Simulation summary

* cubic Au1 Ba2 Rh1 Sr6 in Fm-3m: DFT-r2SCAN mean Bader charge on strontium atoms 0.89 e, mean Bader charge on rhodium atoms -3.03 e, mean Bader charge on gold atoms -2.27 e
* monoclinic B2 Cr1 O4 in C2/c: r²SCAN+U B quadrupolar coupling constant CQ (absolute value) 0.622 MHz, highest pure quadrupole resonance frequency of boron 0.343 MHz
* orthorhombic Au1 Ba3 In1 in Fmmm: DFT-r2SCAN C44 12.9 GPa, C55 8.4 GPa, C66 11.2 GPa
* skippenite (Bi2TeSe2) in R-3m: r²SCAN+rVV10 shifted to the HSE06 gap theoretical excess of the optical onset over the energy gap 0.16 eV, direct-transition absorption onset at α = 10 × 10⁴ cm⁻¹ 1.75 eV, α_dir(589 nm) 50 per μm, maximum theoretical PV efficiency for a 0.5-micrometer-thick absorber (direct absorption only) 28.6 %
* monoclinic C14H15NO7 in P2_1: DFT-HSE06 theoretical band gap 3.7 eV
* Y4C2SeS in P-6m2: DFT-r2SCAN S quadrupolar coupling constant CQ (absolute value) 2.24 MHz, highest pure quadrupole resonance frequency of sulfur 1.12 MHz
* U3O7F in Amm2: r²SCAN+U formation enthalpy -3.5 eV per atom
* tetragonal C2H12N6O8S2Zn in I-42d: r²SCAN+rVV10 VB1–VB2 splitting 0.00 eV
* orthorhombic Mg5 Mn1 Pt6 in Immm: DFT-r2SCAN bulk modulus 143 GPa
* orthorhombic Bi1 H1 O6 Se2 in Cmc2_1: r²SCAN+rVV10 theoretical smallest same-k valence-to-conduction gap with SOC 3.78 eV
* orthorhombic Be2 H6 Mg1 in Ibam: r²SCAN shifted to the HSE06 gap refractive index along the a axis at 589 nm 1.74, refractive index n along [010] at λ = 589 nm 1.70, index of refraction for c-polarized light (589 nm) 1.70
* cubic Cu1 Ge1 Pd1 Pt1 in F-43m: DFT-r2SCAN unscreened Drude plasma energy 7.12 eV, lowest plasmon energy 13.43 eV, LSPR quality factor −ε′/ε″ (λ = 633 nm) 0.64, total solar absorptance of an opaque surface 33 %, VLT (10 nm film) 45 %, average interband dielectric loss factor ε″ over the 800–2500 nm band 18